Ir(111) with a quarter monolayer of O adsorbed at fcc hollows in a (2×2) pattern, surface Ir atom (bonded to 9 Ir, and to I and Hf of the adsorbate; 1.2 Å below the adsorbate-free surface's top heavy atom) beside reacted HfI4 (split into HfI3 (on Ir and O) and I (on Ir)), adsorbed at an areal density of 0.98/nm² by r²SCAN+rVV10 (remark: other products may be lower) → shortest Ir-Ir bond distance 2.69 Å, largest bond length d(Ir–Ir) 2.76 Å, r(Ir_surf–I_ads) 2.72 Å, r(Ir_surf–Hf_ads) 3.50 Å